Simulation summary

At the PBE0 level, Ag2InAsTe4 (I-4) shows a calculated minimum vertical band gap of 2.012 eV.
At the r2SCAN-L level, LiBaCoH6 (F-43m) shows a calculated minimum vertical band gap of 2.207 eV.
At the HSEsol level, Br₂Cl₂H₂LiRb (C2, No. 5) shows a calculated minimum vertical band gap of 5.568 eV.
At the DFT-LDA level, HfO₁₀Ta₂W (P4, No. 75) (at 10 GPa) shows an electron band mass of 1.86 m0.